Simulation summary

Formula, Case, Method, Remark, Result
"Si(111), with one H on each top Si atom", "etch step (*Si)Si(OH)3 + H2O(g) + H2O(g) → *SiH + H2O(g) + Si(OH)4(g) (H2O breaking the last Si-Si back bond, with a second H2O as the proton's relay; once the site has reacted with 2 H2O), 1.15 nm² cell", r2SCAN+rVV10, -, zero-point correction to the activation barrier (from an intermediate) -0.03 eV; ZPE correction to the transition-state energy relative to the separated reactants 0.21 eV; E_coads(with ZPE) − E_coads(without ZPE) for both molecules before reaction 0.20 eV
α-quartz SiO2(0001) with a geminal silanol density of 9.7 nm⁻², "etch step (*O)2SiF2 + COF2(g) → (*O)SiF3 + *OCOF (COF2 breaking the Si-O back bond), 1.44 nm² cell", r2SCAN+rVV10, -, "zero-point contribution to the activation barrier measured from the adsorbed reactant 0.01 eV; ZPE correction to the transition-state energy relative to the separated reactants 0.04 eV; ZPE correction to the reactant adsorption energy 0.03 eV; zero-point energy difference, product minus isolated reactants 0.06 eV"
adsorbate-free CoSi2(111) slab with a Si–Co–Si surface trilayer, "etch step CH3Cl(g) → CH3 (on 1 Si) + Cl (on 1 Si) (CH3Cl breaking its C-Cl bond), 1.10 nm² cell", r2SCAN+rVV10, a structure isn't fully relaxed; its electronic state is in doubt, "zero-point energy contribution to the activation energy from the adsorbed state -0.06 eV; zero-point energy correction to the transition-state energy, relative to the separated reactants -0.03 eV"
otherwise H-saturated Si(001)(2×1), "reaction Si2H6(g) → SiH3* + SiH3* (dissociative adsorption; SiH3 goes to the Si atom and SiH3 to the Ge atom) at the two atoms of one dimer (bare Si and bare Ge), 2.36 nm² cell", r2SCAN+rVV10, -, "ZPE contribution to the surface reaction barrier Ea, referenced to the adsorbed reactant 0.01 eV; zero-point energy correction to the transition-state energy relative to the separated reactants 0.04 eV; zero-point energy correction to the adsorption energy before reaction 0.03 eV; zero-point vibrational contribution to the energy of reaction, with the separated reactants as the zero of energy and the product as the final state 0.04 eV"
bixbyite-structure Y2O3(111) surface hydroxylated with 3.1 bridge-bonded OH per nm², "reaction OH* + aniline → NHPh* + H2O (surface group's replacement), 1.94 nm² cell", r2SCAN+rVV10, -, "ZPE contribution to the surface reaction barrier Ea, referenced to the adsorbed reactant -0.04 eV; zero-point energy correction to the transition-state energy relative to the separated reactants -0.02 eV; zero-point energy correction to the adsorption energy before reaction 0.02 eV"
α-Al2O3(0001) slab with a fluorinated surface holding 15.3 F per nm², "ligand transfer F* + GeCl4 → Cl* + GeFCl3, which hands Cl to a top Al atom (originally bonded to 3 O and 3 F), 1.37 nm² cell", r2SCAN+rVV10, -, "zero-point energy contribution to the activation energy from the adsorbed state -0.02 eV; zero-point energy correction to the transition-state energy, relative to the separated reactants -0.01 eV; zero-point correction to the adsorption energy before reaction 0.01 eV"
"Ge(110), with one H on each top Ge atom", "etch step (*Ge)(*GeH)2GeH + H2O(g) → (*Ge)(*GeH)GeH(OH) + *GeH2 (H2O breaking the Ge-Ge chain bond), 1.36 nm² cell", r2SCAN+rVV10, -, "zero-point contribution to the activation barrier measured from the adsorbed reactant -0.08 eV; ZPE correction to the transition-state energy relative to the separated reactants -0.05 eV; ZPE correction to the reactant adsorption energy 0.04 eV; zero-point energy difference, product minus isolated reactants 0.00 eV"
(100)-oriented HfF4 surface, "ligand transfer F* + SiHCl(CH3)2 → Cl* + SiHF(CH3)2, which hands Cl to a top Hf atom (originally bonded to 6 F), 1.52 nm² cell", r2SCAN+rVV10, -, "zero-point energy contribution to the activation energy from the adsorbed state -0.01 eV; zero-point energy correction to the transition-state energy, relative to the separated reactants 0.03 eV; zero-point correction to the adsorption energy before reaction 0.04 eV; ZPE correction to the reaction energy (separated reactants → separated products) 0.00 eV"